Computed values

formula  system  functional  remark  highest harmonic LVM wavenumber of the defect in a rigid host [cm⁻¹]  Bader effective charge of that Cl [e]
Cl on O's site in amorphous InGaZnO4 of low density (4.75 g/cm³)  charge -1, as a chloride ion, with two electrons trapped near it, with Cl bonded to Ga at 2.26 Å, In at 2.70 Å, Zn at 2.71 Å  r2SCAN  a learned potential made the glass; in a larger cell the conduction band may take its electrons  302  -0.67